First-principles data

We ran MS2 on LiGe2P3 (space group Cm) and found that its density of electronic states g(E) within roughly 0.4 eV on either side of the Fermi level is 0.125 states/eV per atom.